Simulation summary

Within DFT (r2SCAN), VW₄Si₃ (101) (space group I4/mcm) (thickness t = 8.6 Å) is found to have a surface energy σ of 2.5 J/m^2. Within AM05, V₂SeS (space group Pmc2₁) is found to have a DOS within ~0.4 eV of E_F of 0.850 states/eV per atom. CuPt-ordered InGaSb₂ (112̄0) (thickness t = 6.7 Å) was studied in DFT (r2SCAN), where its CBM depth below vacuum equals 4.5 eV. FeCoSb₄ (110) (space group P2/m) (thickness t = 11.2 Å) was studied in DFT-LDA (remark: doubtful: it includes the strain energy of another functional's geometry), where its surface energy σ equals 1.1 J/m^2.